Calculations on the rhodium interstitial (Rh$_{\mathrm{i}}$) in m-hafnia (spin magnetic moments of 1 and 0 μB in charge states +2 and +1, respectively) with r²SCAN (remark: such barriers missed their lab check, and real ones can be far lower) yield a classical capture barrier from the configuration-coordinate curves (electron capture at charge +2) of 1.14 eV and a Marcus capture barrier (electron capture at charge +2) of 1.31 eV.